When Zr$_3$Ge$_3$N$_8$ (R-3m) is calculated with r2SCAN, the crystallographic density D$_x$ is 5.998 g/cm³, the mean NN distance is 1.981 Å, the length of lattice vector a is 6.212 Å and the mean distance d$_{avg}$ of the 6 nearest atoms from the Zr site is 2.183 Å.

When SnSi$_5$C$_6$ (P3m1) (uniaxial strain ε = -2% along [0001]) is calculated with PBE, the average volume per atom is 11.2 A^3/atom.

When Cs$_4$PbCl$_6$ (R-3c) is calculated with PBE, the average volume per atom is 40.1 A^3/atom.

We ran GW (G0W0@PBE) on tetragonal perovskite PbTiO$_3$ and found that its calculated energy gap is 3.40 eV.

When Ba2CrSeO6 (Fm-3m) is calculated with PBE+U, the length of lattice vector a is 8.075 Å.

When Ge$_5$Si$_9$ (R3m) is calculated with PET-OMAD-S (machine-learned potential), the average volume per atom is 20.9 A^3/atom.

When a 2D sheet of C (ε$_{biax}$ = +2.4% in plane) is calculated with PBEsol, the elastic strain energy is 37.13 meV per atom and the average in-plane stress σ$_{2D}$ (+ tensile, − compressive) is 9.031 N/m.

We ran vdW-DF on 1T-FeCl$_2$ (P-3m1) and found that its DOS within ~0.2 eV of E$_F$ is 1.055 states/eV per atom, its average v$_F$ is 1.134 10⁵ m/s, its spin polarisation near the Fermi level is -100 % and its maximum site-projected spin moment is 3.611 μB. In the lab, FeCl2 (hexagonal, R-3m) shows an ordered moment of 4.4 μB (for Fe, neutron diffraction).